cubic Pa$_3$Sb$_4$ (I-43d) was studied in DFT-PBEsol, where its crystal density equals 10.67 g/cm3 and its DOS at the Fermi level equals 2.08 per eV per atom.